First-principles data

v2-sregTM run on Ga2Hf2O7 [C2/m, no. 12] finished: electron effective mass m* = 0.42 mₑ